First-principles data

the BF3/GaN(10-10) adsorption system with a bare substrate (molecular adsorbate, areal density 1.01 nm⁻²) was studied in r2SCAN+rVV10 (remark: partly dissociated, with a bond stretched by over 18%), where its closest bonding distance of adsorbate F to surface Ga equals 1.97 Å, its closest bonding distance of adsorbate B to surface N equals 1.55 Å and its largest change in B-F bond length on adsorption equals 0.254 Å.